First-principles data

1. trigonal PtS₄Se₂Ti₂ (P3m1): rVV10 formation enthalpy -1.02 eV per atom
2. monoclinic AlZn₂ (C2/m): optB88-vdW (remark: doubtful: it includes the strain energy of another functional's geometry) formation enthalpy 0.04 eV per atom
3. TaHfSi2P2 (P4mm): BEEF-vdW formation enthalpy -0.68 eV per atom
4. tetragonal Cs₂H₄Zn (I4/mmm): PET-MAD-S 1.6+D3(BJ) (machine-learned potential) formation enthalpy -0.20 eV per atom
5. orthorhombic Cu₂GeS₃ (Cmc2₁): PBEsol formation enthalpy -0.37 eV per atom; vs measured: Cu2GeS3 (Cc): formation enthalpy = -226 kJ/mol, or -0.39 eV/atom (298 K, EMF)
6. Sc2AgGa3 (P3m1): LDA (remark: doubtful: it includes the strain energy of another functional's geometry) formation enthalpy -0.58 eV per atom
7. Cd2SeTe (P3m1): PET-MAD-S 1.6 (machine-learned potential) formation enthalpy -0.65 eV per atom
8. GaNbO4 (F-43m): HSE06 formation enthalpy -2.39 eV per atom